With r2SCAN meta-GGA, we obtain for Ta2PbS3 (space group P-6m2, hexagonal) a formation energy per atom of -1.00 eV atom⁻¹.
Calculations on La4Ni3O10 (La4310) (space group Cmce, orthorhombic) with r2SCAN meta-GGA yield a formation energy per atom of -2.69 eV atom⁻¹.
With DFT (PBE), we obtain for Fe6LiGe4 (space group R-3m, rhombohedral) a formation energy per atom of -0.18 eV atom⁻¹.
Calculations on Pt2Co5Fe (space group P4/mmm, tetragonal) with r2SCAN meta-GGA yield a formation energy per atom of -0.12 eV atom⁻¹.
Calculations on RbNiSe2H (space group Pnma, orthorhombic) with r²SCAN+rVV10 yield a formation energy per atom of -0.55 eV atom⁻¹.
With DFT (PBE), we obtain for Cr3HC2O2 (space group P-6m2, hexagonal) a formation energy per atom of -0.70 eV atom⁻¹.
With r2SCAN meta-GGA, we obtain for AlBO3 (aluminum orthoborate) (space group Pbca, orthorhombic) a formation energy per atom of -2.91 eV atom⁻¹.
With DFT (PBE), we obtain for BiTlF6 (space group R-3, rhombohedral) a formation energy per atom of -1.93 eV atom⁻¹.
Calculations on Ti2TaRu2Rh (space group P-3m1) (no spin) with DFT (PBE) yield a formation energy per atom of -0.58 eV atom⁻¹.
With DFT (PBE), we obtain for Mn2VSiB4 (space group Pmmm, orthorhombic) a formation energy per atom of -0.50 eV atom⁻¹.
With r2SCAN meta-GGA, we obtain for Fe3Mn2CoO8 (space group Cm, monoclinic) a formation energy per atom of -1.74 eV atom⁻¹.
Calculations on Au4Al (space group P213) with r2SCAN meta-GGA yield a formation energy per atom of -0.21 eV atom⁻¹.